Task: estimate the r²SCAN on HSE06 geometries result for a N–vacancy defect pair (N$_{O}$–V$_{Zn}$) in InGaZnO$_4$ (indium gallium zinc oxide) (#10) (Ga and Zn ordered in rows, charge -2, spin 1/2, on the O site with 2 Ga and 2 Zn at a mean 2.03 Å, about Cs symmetry, nucleus: Zn with 1 N at 1.95 Å and 4 O at 2.00 to 2.15 Å, 1.95 Å from the atom with the most spin).
Answer: zinc-67 nuclear quadrupole coupling constant (NQCC) -17.5 MHz and atomic spin population (Voronoi partitioning) 0.003 electrons

Q: What does DD-PBE0 on HSE06 geometries give for a substitutional As impurity at the O site (As$_{O}$) in ZnO (zinc monoxide) (charge 0, spin 1/2, about Cs symmetry, nucleus: Zn with 3 O at 1.95 to 1.97 Å and 1 As at 2.33 Å, 2.33 Å from the atom with the most spin, mean of 2 alike)?
A: The zinc-67 nuclear quadrupole coupling constant (NQCC) is 13.8 MHz and the atomic spin population (Voronoi partitioning) is 0.051 electrons.